LDA run on ordered Hg0.5Zn0.5Te (R3m, #160), (11-20) slab, slab thickness = 4.4 Å finished: electron affinity = 3.73 eV
PBE run on platinum sulfide (PtS2), S_Pt (q = 0) defect in a sheet, simulation box of 36 atoms finished: vertical height h between the lowest and highest atoms = 2.570 Å, mean radial displacement of the defect's first coordination shell (positive outward) = 0.055 Å, displacement d_max of the most displaced host atom = 0.065 Å
PBEsol+U run on LiNbO3-type LiTaO3, Ti_Ta defect, substitution level 1/8 finished: total magnetic moment per cell = 1 μB, largest atomic spin magnetic moment = 0.127 μB
MACE-MPA-0 (machine-learned potential) run on Cu2O (Pn-3m), (111) surface, 4.8 Å film finished: γ_surf = 0.76 J/m^2
PBE0@PBE run on CdTeMoO6 (P-421m), sheet, 2 layers finished: calculated electronic band gap = 5.21 eV [experimental value: bulk CdTeMoO6 (tetragonal, P-421m): band gap = 3.59 eV]
PBEsol run on MgZnAl4O8 (I-4m2), Pb substituting for Al, 1 in 8 finished: lattice constant a = 5.862 Å, unit-cell parameter c = 8.251 Å, average distance from the dopant site to its 6 nearest neighbors = 2.254 Å, change in average atomic volume = 6.586 %
PBEsol run on ordered W0.5Mo0.5S1.5Se0.5 (Cm, #8) finished: calculated electronic band gap = 0.79 eV
PBEsol run on barium tantalum oxide (Ba3Ta2O8) (R-3m, #166) (remark: doubtful) finished: hole conductivity effective mass (directional harmonic mean) = 2.453 m0
LDA run on AlBN2 (Cm), Zn substituting for B (site 3 of 3), 11.1% Zn (remark: doubtful) finished: total magnetic moment per cell = 0.997 μB
HSE06 run on Ge2Sc2Se5 (P-3m1, #164), 2D form, number of layers: 1 finished: ionization potential (IP) = 6.09 eV
HSE06@PBE run on ZrSiO4, (110) film, about 9 Å thick, with S for the outermost O finished: calculated electronic band gap = 3.42 eV
PBEsol run on ordered Sn0.5Si0.5O2 (Cmmm, #65), (010) slab, slab thickness = 6.4 Å finished: ionization potential (IP) = 7.57 eV
PBEsol run on intermetallic MnFe2Ni3 (Pmmm, #47), (110) slab, slab thickness = 6.1 Å finished: γ_surf = 2.41 J/m^2
HSE06@PBE run on ordered In0.5Ga0.5P (P3m1, #156), (11-20) slab, slab thickness = 6.0 Å finished: ionization potential (IP) = 5.94 eV
PBE run on intermetallic AgCuNiSn (F-43m, #216), (110) slab, slab thickness = 6.7 Å finished: γ_surf = 0.89 J/m^2
r²SCAN run on ordered PdGe0.5Si0.5 (P21/m, #11), (010) slab, slab thickness = 7.0 Å (remark: doubtful) finished: DOS near EF (about ±0.2 eV) = 0.384 states/eV per atom
LDA run on ordered Cd0.2Zn0.8O (Cm, #8), V_O (q = 0) defect (site 4 of 5), vs. pure elements, 30 atoms/cell (remark: doubtful: it includes the strain energy of another functional's geometry) finished: defect formation enthalpy ΔHf = 4.84 eV
HSE06@PBE run on gallium oxide (Ga2O3) (R-3, #148), (11-20) slab, slab thickness = 10.2 Å finished: electron affinity = 5.41 eV [experimental value: Ga2O3 (β): electron affinity = 4 eV (bulk)]
PBEsol run on AgBiSCl2 (Cmcm, #63), (100) slab, slab thickness = 6.0 Å finished: calculated electronic band gap = 1.80 eV
LDA run on ordered Ga0.75Al0.25As (R3m, #160), (11-20) slab, slab thickness = 8.0 Å finished: electron affinity = 4.15 eV
LDA run on Al2NP (R3m, #160), Mg_Al defect (4-fold site), substitution level 1/14 (remark: doubtful: the moment doesn't fit the electron count, so bands are partly filled on this k-mesh) finished: total magnetic moment per cell = 0.623 μB, largest atomic spin magnetic moment = 0.052 μB
PBE run on CoCu (P-6m2), (11-20) surface, 6.1 Å film finished: work function = 3.90 eV
PBEsol run on Mg3H2Cl4 (I4/mmm, #139), (100) slab, slab thickness = 10.9 Å finished: electron affinity = 3.27 eV
PET-OMat-S (machine-learned potential) run on Nb2Cr2CN (P4mm, #99) finished: incompressibility = 256 GPa